{"formula": "WSi2", "sg": "I4/mmm", "case": "interstitial C, under 1 bar each of CH4 and H2, if no compound forms", "xc": "r2SCAN meta-GGA", "remark": "not checked against measurements", "base-10 logarithm of the solid solubility of carbon at 100 °C in atoms per matrix atom": -71.6, "base-10 logarithm of the solid solubility of carbon at 400 °C in atoms per matrix atom": -37.2, "base-10 logarithm of the solid solubility of carbon at 800 °C in atoms per matrix atom": -21.0}
{"formula": "ZrSi₂", "sg": "Cmcm", "case": "C interstitial, in equilibrium with CH₄ and H₂ at 1 bar each, compound phases excluded", "xc": "RPBE on rescaled r²SCAN geometries", "remark": "not checked against measurements", "base-10 logarithm of the solid solubility of carbon at 100 °C in atoms per matrix atom": -44.4, "base-10 logarithm of the solid solubility of carbon at 400 °C in atoms per matrix atom": -22.5, "base-10 logarithm of the solid solubility of carbon at 800 °C in atoms per matrix atom": -12.1}